First-principles data

With MACE-MPA-0 (machine-learned potential), we obtain for TaTlCsSI5 (Imm2) (remark: doubtful: it relaxed to a cell whose proportions differ from the given one's by over 8%) a volume of 48.4 Å3/atom.
Calculations on Ga2AgZr (P4/mmm) with HSE (remark: doubtful: it includes the strain energy of another functional's geometry) yield a ΔE_f of -0.43 eV per atom.
With GGA-PBEsol, we obtain for Co2Ni (P-3m1) a volume of 10.4 Å3/atom.
Calculations on CdAg2GeS4 (I-4) ((001) in-plane biaxial strain of +1.5%) with PBEsol+D3(BJ) yield a computed direct band gap of 0.725 eV. Experiment gives unstrained CdAg2GeS4 (orthorhombic, Pna2_1, Pna21) a band gap of 2.32 eV.
Calculations on ordered Ga0.5Al0.5N (P4/nmm) ((001) in-plane biaxial strain of -0.8%) with r²SCAN yield a computed energy band gap of 2.66 eV.
Calculations on Ga9NAs8 (P31m) with DFT-LDA (remark: doubtful: it includes the strain energy of another functional's geometry) yield a ΔE_f of -0.28 eV per atom.
Calculations on Sc2YLi3S3Te3 (P31m) ((10-10) in-plane biaxial strain of +1.6%) with HSE yield a volume of 25.2 Å3/atom.
Calculations on CdAlGaSe3Te (P1) (+1.5% biaxial strain in the (100) plane) with SOGGA11-X yield a computed energy band gap of 4.09 eV.
With GGA-PBEsol, we obtain for Sr4SnS5 (R-3m) a θ_D^el of 320.4 K.
With DFT-LDA, we obtain for SnHfO4 (I41/amd) a computed energy band gap of 2.60 eV.
Calculations on PtIn2 (Fm-3m) (+1.5% shear strain between [110] and [001]) with r²SCAN yield a computed energy band gap of 0.00 eV.
Calculations on ordered Rb0.5K0.5CdSb (P-3m1) with r²SCAN yield a m_h* (harmonic average over directions) of 0.075 m₀.
Calculations on ZrSc2N (Immm) with r²SCAN+SOC yield a DOS within ~0.2 eV of E_F of 0.818 states/eV per atom and an average v_F of 2.862 10⁵ m/s.
With MS-PBEl, we obtain for Ti2BC (Amm2) (remark: doubtful: the cell and its end members may not have kept one structure) a TiB–TiC mixing energy (Cmcm endmembers as reference) of 154.3 meV atom⁻¹.
Calculations on AcCsTeSe (R3m) (+0.5% strain applied along the [11-20] axis) with rMGGAC yield a computed direct band gap of 3.012 eV.
With AM05, we obtain for Ga6InP7 (Imm2) (remark: doubtful: it includes the strain energy of another functional's geometry) a ΔE_f of -0.37 eV per atom.
With r²SCAN, we obtain for CdK2Rb2P2 (R-3m) a computed direct band gap of 1.218 eV.
Calculations on Tl2PdBr6 (Fm-3m) with DFT-LDA (remark: doubtful: the gap is so narrow that the bands may be inverted) yield an electron effective mass m* of 0.33 m₀.
Calculations on Zn3Hf (Pm-3m) with HSEsol yield a DOS within ~0.2 eV of E_F of 0.503 states/eV per atom and an average v_F of 5.885 10⁵ m/s.
With DFT-LDA, we obtain for KBrF2 (P63/mmc) a C44 of -3.71 GPa.
Calculations on IrCsSe2 (P-3m1) with HSE yield a θ_D^el of 241.9 K.
With HSE12s, we obtain for MgZnGe2As4 (I-4) (on the lattice of MgZnSi2As4) a computed energy band gap of 1.39 eV.
With HSE, we obtain for MoRu (Pmma) a volume of 14.3 Å3/atom.
With HSE, we obtain for Y3Ru2Au (P4/mmm) (+3% uniaxial strain along [100], other dimensions held) a minimum optical phonon frequency ω_min at the Γ point (imaginary modes negative) of 61.42 cm⁻¹.
With vdW-DF3-opt1, we obtain for Sc2ZnGeN4 (I-4) an electron effective mass m* of 1.21 m₀.
Calculations on ordered SrPdMnSi1.5Ge0.5 (C2) with HSE yield a computed energy band gap of 0.00 eV.
With r²SCAN, we obtain for BaGeF6 (Fm-3m) (on the lattice of BaSnF6) a ⟨d_NN⟩ of 1.935 angstrom and an average nearest-neighbor distance at the 6-coordinate Ge site of 1.821 angstrom.
With AM05, we obtain for Pt2MnMg (Pmmm) (+0.75% strain applied along the [110] axis) a magnetic moment per atom of 0.00 μB per atom.
With Stillinger-Weber (force field), we obtain for ordered ZnS0.75Te0.25 (P3m1) (remark: without LO-TO splitting) a highest-frequency Γ mode without LO–TO splitting of 449 cm⁻¹.
Calculations on ordered Ba2SiSe3.5S0.5 (Pm) with HSE (remark: doubtful: it includes the strain energy of another functional's geometry) yield a Ba2SiSe4–Ba2SiS4 mixing energy (P21/m endmembers as reference) of 5.159 meV atom⁻¹.
With GGA-PBEsol, we obtain for Ir2HfLa (P4/mmm) a direction-averaged ρλ of 9.757 10⁻¹⁶ Ω m², an in-plane ρλ product of 10.17 10⁻¹⁶ Ω m², a ρ_0λ along c of 9.023 10⁻¹⁶ Ω m², a Poisson's ratio from the Hill-averaged bulk and shear moduli of 0.369, a longitudinal sound velocity v_l (polycrystalline) of 3.754 km s⁻¹ and a S-wave velocity of the polycrystalline material of 1.708 km s⁻¹.
With r²SCAN, we obtain for stannite Ag2CdGeSe4 (I-42m) (remark: doubtful: the gap is so narrow that the bands may be inverted) a m_h* (harmonic average over directions) of 0.128 m₀.